crystal, symmetry, case, measured, functional, remark, result
monoclinic copper germanium sulfide, Cc, "S vacancy, Wyckoff 4a (0.38, 0.42, 0.12), at the chemical potential limit that most favors the defect", -, r²SCAN with HSE06 band edges, further charges may be stable, formation energy with Fermi level at valence band top (charge 0) 1.20 eV
PZT 50/50, R3m, "substitutional S on the O site, 9b (0.17, 0.83, 0.29)", -, r²SCAN with HSE06 band edges, further charges may be stable, emission width at 300 K (electron capture at charge +4) 0.52 eV
LiBa₂ReN₄ (lithium barium rhenium nitride), P2₁/m, "substitutional O on the N site, Wyck. 2e, frac. coords [0.37, 0.25, 0.03]", -, r²SCAN with HSE06 band edges, further charges may be stable, unpaired electrons (charge +1) 0.00; unpaired electrons (charge 0) 1
alpha-antimony telluride, -, "interstitial Fe, in the growth environment that most promotes this defect", -, r²SCAN+rVV10 with HSE06 band edges, further charges may be stable, formation energy with Fermi level at valence band top (charge +3) 1.24 eV; formation energy with Fermi level at valence band top (charge +2) 1.12 eV; formation energy with Fermi level at valence band top (charge +1) 1.22 eV; formation energy with Fermi level at valence band top (charge 0) 1.60 eV
Ca3GaO, Pm-3m, "(210) surface, ending in half a plane of Ca2O over CaGa", -, r²SCAN, -, work function 2.67 eV
Ba4SeS3, Cmmm, "Pm on Ba's site, site 4g at 0.24 0 0", -, HSE, further charges may be stable; 4f levels left out, transition level above valence band (+1/0) 2.96 eV; transition level below conduction band (+1/0) 0.04 eV
BiGaTeO6, P312, "Eu on Bi's site, in the growth that favours it most", -, r²SCAN with HSE06 band edges, "further charges may be stable; Its formation energy is below zero at every Fermi level, so either the crystal takes up this defect in bulk, or a competing phase that would limit it isn't listed", formation energy with Fermi level at valence band top (charge 0) -0.13 eV; formation energy with Fermi level at valence band top (charge -1) 2.24 eV; formation energy with Fermi level at valence band top (charge -2) 5.58 eV; formation energy with Fermi level at valence band top (charge -3) 8.07 eV
monoclinic hafnium oxide, P2₁/c, pair made of substitutional Sr on the Hf site and substitutional Zr on the Hf site, -, PBE0, -, binding energy (positive if they attract) (Sr_Hf(-1) + Zr_Hf(0) → Sr_Hf–Zr_Hf(-1)) 0.05 eV; binding energy (positive if they attract) (Sr_Hf(-2) + Zr_Hf(0) → Sr_Hf–Zr_Hf(-2)) 0.05 eV
BaSr₂F₆ (barium strontium fluoride), I4/mmm, "F vacancy, Wyckoff position 4d (0, 0.5, 0.25)", -, r²SCAN with HSE06 band edges, further charges may be stable, transition level above valence band (+1/0) 7.04 eV; transition level below conduction band (+1/0) 1.62 eV; transition level above valence band (0/-1) 8.38 eV; transition level below conduction band (0/-1) 0.28 eV
ScNiAl2, Cmcm, "(010) surface, ending in Sc over 2 Al", -, r²SCAN, -, tensile surface stress averaged over directions 0.1 N/m
KPO₂NH(0001), R-3, "terminated by H (out of KH) over O, N, P, K (out of KH) and O, from the bulk band edges", -, r²SCAN, -, electron affinity 0.89 eV
β-magnesium sulfate, -, Mg vacancy, -, r²SCAN with HSE06 band edges, -, transition level above valence band (-1/-2) 2.73 eV; transition level below conduction band (-1/-2) 5.11 eV
Rh2As, Fm-3m, "neutral As vacancy, As-rich", -, r²SCAN, -, unrelaxed formation energy 5.33 eV; change of net moment 0.0 μB
wurtzite gallium nitride, -, pair made of substitutional C on the N site and interstitial F, -, HSE, C_N–F_i can rearrange into a lower defect, net spin moment (charge 0) 0 μB; net spin moment (charge -2) 0 μB
Co(C₂H₈N₂)(C₂O₄), P-1, -, -, r²SCAN+rVV10, -, layer thickness between outermost nuclei 2.67 Å; layer spacing in the crystal 4.08 Å; shortest contact between layers 2.11 Å
Ag(NH₃)Br(100), P2₁/m, terminated by Br over 2 H, -, r²SCAN+rVV10, -, surface energy 0.31 J/m²
Ba₂SbTeSe₅(010), Cmc2₁, terminated by Se over Te and Se, -, r²SCAN+rVV10, -, work function 4.66 eV
CaCO3, P321, "(0001) surface, ending in half a plane of Ca over CO3", CaCO3 (R-3c): surface energy 0.23 J/m² (experimental), r²SCAN, -, surface energy 0.73 J/m²
zinc blende ZnS, F-43m, "interstitial Ge (Geᵢ) diffusion, net charge 0", -, r²SCAN, -, migration barrier (in all three dimensions) 0.71 eV
intermetallic YPd₂Ga₃(10-11), P6/mmm, terminated by half a layer of Pd over YGa₂, -, r²SCAN, -, work function 4.00 eV
C₁₂H₁₂Dy₂N₂O₁₆(10-1), P-1, "terminated by H (out of HO) over H (out of DyH), half a layer of O, H, O, half a layer of O, Dy (out of DyH), 2 C, O (out of HO) and H", -, r²SCAN+rVV10, 4f levels left out, filled surface states above valence top 0.91 eV; tensile surface stress averaged over directions 0.3 N/m
RhBO₃(0001), R-3c, "terminated by half a layer of Rh over BO₃, from the bulk band edges", -, r²SCAN, -, ionization potential 5.83 eV
AgGa2AsSe2, I-4m2, "O on As's site, in the growth that favours it most", -, r²SCAN+rVV10 with HSE06 band edges, -, formation energy with Fermi level in mid gap 2.08 eV
Ca5Zn3, I4/mcm, dilute Mn solute, -, r²SCAN, it replaces Zn; with a chemical potential of -0.51 eV for the replaced atom, heat of solution from its element 0.58 eV